{"compound": "indium gallium aluminum phosphide InGa2Al2P5", "space_group": "No. 44", "system": "-3.6% equibiaxial strain in (010), other strain components zero", "method": "vdW-DF-cx", "orientationally averaged effective hole mass (harmonic average) [m0]": 0.276, "energy relative to the unstrained structure [meV/atom]": 35.65, "average in-plane normal stress (+ tensile, − compressive) [GPa]": -7.832}
{"compound": "In2GaAlO6", "space_group": "R3", "method": "GGA-PBE", "orientationally averaged effective hole mass (harmonic average) [m0]": 1.931}
{"compound": "disodium metasilicate", "space_group": "No. 36", "system": "-2.4% (010) biaxial strain", "method": "GGA-PBEsol", "remark": "doubtful", "orientationally averaged effective hole mass (harmonic average) [m0]": 3.128}
{"compound": "YB3O6", "space_group": "Ibam", "method": "r2SCAN+SOC", "orientationally averaged effective hole mass (harmonic average) [m0]": 2.279}
{"compound": "barium lead tin oxide BaPbSn2O6", "space_group": "No. 123", "method": "r²SCAN", "remark": "doubtful", "orientationally averaged effective hole mass (harmonic average) [m0]": 1.422}
{"compound": "Ti2Si3C5", "space_group": "P3m1", "method": "GGA-PBEsol", "remark": "doubtful", "orientationally averaged effective hole mass (harmonic average) [m0]": 0.731}
{"compound": "hafnium tin nitride Hf3Sn3N8", "space_group": "No. 166", "method": "GGA-PBE", "remark": "doubtful: the gap is so narrow that the bands may be inverted", "orientationally averaged effective hole mass (harmonic average) [m0]": 0.348}
{"compound": "KCs3BrICl2", "space_group": "No. 123", "system": "+4.5% [001]/[100] shear strain", "method": "LDA", "orientationally averaged effective hole mass (harmonic average) [m0]": 0.888, "energy relative to the unstrained structure [meV/atom]": 1.032, "τ [GPa]": 0.175}
{"compound": "calcium gold nitride Ca2AuN", "space_group": "No. 225", "system": "under 2.5 GPa", "method": "r²SCAN", "orientationally averaged effective hole mass (harmonic average) [m0]": 0.248}
{"compound": "Zn2SnSiO6", "space_group": "R3", "method": "PBE+U", "orientationally averaged effective hole mass (harmonic average) [m0]": 2.157}
{"compound": "wurtzite boron nitride", "system": "+1.6% (11-20) biaxial strain", "method": "GLLB-SC", "orientationally averaged effective hole mass (harmonic average) [m0]": 0.623}
{"compound": "yttrium orthoniobate", "space_group": "No. 13", "method": "WC", "orientationally averaged effective hole mass (harmonic average) [m0]": 1.701}
{"compound": "β-sodium acid sulfate", "method": "GGA-PBE", "remark": "doubtful", "orientationally averaged effective hole mass (harmonic average) [m0]": 8.248}
{"compound": "cubic perovskite yttrium monoaluminate", "method": "WC", "orientationally averaged effective hole mass (harmonic average) [m0]": 0.732}
{"compound": "potassium copper niobium selenide KCu2NbSe4", "space_group": "No. 40", "method": "GGA-PBE", "remark": "doubtful", "orientationally averaged effective hole mass (harmonic average) [m0]": 0.918}
{"compound": "YScTaNbO8", "space_group": "P2", "system": "-1.2% uniaxial strain along [001]", "method": "r²SCAN", "orientationally averaged effective hole mass (harmonic average) [m0]": 1.949, "energy relative to the unstrained structure [meV/atom]": 1.322, "uniaxial stress (+ tensile, − compressive) [GPa]": -2.659}
{"compound": "Al2AsSb", "space_group": "No. 160", "method": "GGA-PBE", "orientationally averaged effective hole mass (harmonic average) [m0]": 0.198}
{"compound": "PbZrO3", "space_group": "Pm-3m", "system": "at 5 GPa", "method": "LDA", "orientationally averaged effective hole mass (harmonic average) [m0]": 0.465}
{"compound": "PbCdSSe", "space_group": "No. 156", "method": "GGA-PBEsol", "orientationally averaged effective hole mass (harmonic average) [m0]": 0.485}
{"compound": "HfPtS2Se2", "space_group": "No. 6", "system": "+2.25% [010]/[100] shear strain", "method": "PBE+D3(BJ)", "orientationally averaged effective hole mass (harmonic average) [m0]": 0.633, "energy relative to the unstrained structure [meV/atom]": 0.497, "τ [GPa]": 0.343}
{"compound": "GeSiO4", "space_group": "No. 44", "system": "under 7.5 GPa", "method": "LDA", "orientationally averaged effective hole mass (harmonic average) [m0]": 1.781}
{"compound": "KLaTi2O6", "space_group": "Fm-3m", "system": "on the lattice of KLaHf2O6", "method": "LDA+U", "remark": "doubtful", "orientationally averaged effective hole mass (harmonic average) [m0]": 1.332}
{"compound": "zinc-blende ZnSe", "space_group": "No. 216", "system": "uniaxially strained by +1.2% along [110]", "method": "GLLB-SC", "orientationally averaged effective hole mass (harmonic average) [m0]": 0.272, "experimental value": "unstrained ZnSe (zincblende, F-43m): hole mass 0.6 m_e (300 K)"}
{"compound": "YLuSe2F2", "space_group": "No. 166", "system": "-0.8% (0001) biaxial strain", "method": "GGA-PBEsol", "orientationally averaged effective hole mass (harmonic average) [m0]": 0.401, "energy relative to the unstrained structure [meV/atom]": 1.409, "average in-plane normal stress (+ tensile, − compressive) [GPa]": -1.361}